wurtzite AlN (space group P63mc), Ca on Al's site next to a vacancy of N, charge +1, spin 1/2, about Cs symmetry, nucleus: Al with 4 N at 1.85 to 1.91 Å, 2.94 Å from the atom with the most spin, mean of 2 alike by hybrid DFT (HSE06) (remark: the isotropic part lacks core polarization) => isotropic component of the aluminum-27 hyperfine interaction 9.47 MHz, ²⁷Al anisotropic hyperfine constant b (A∥ = a + 2b) 0.79 MHz
θ-Al2O3, substitutional Hf on the Al site paired with substitutional Mg on the Al site, charge +1, spin 1/2, on the Al site with 6 O at a mean 1.93 Å and the Al site with 6 O at a mean 1.93 Å, about C1 symmetry, nucleus: Al with 4 O at 1.73 to 1.83 Å, 1.83 Å from the atom with the most spin by r²SCAN on HSE06 geometries (remark: HSE06, which gave the structure, may spread the hole too far; the isotropic part lacks core polarization) => isotropic component of the aluminum-27 hyperfine interaction -18.8 MHz, ²⁷Al anisotropic hyperfine constant b (A∥ = a + 2b) 0.74 MHz